Calculated properties

Task: estimate the HSE06+D3(BJ) result for TaSe5 in Cmcm (pressure: 4.5 GPa).
Answer: density of states within about 0.4 eV of the Fermi level 0.223 states/eV per atom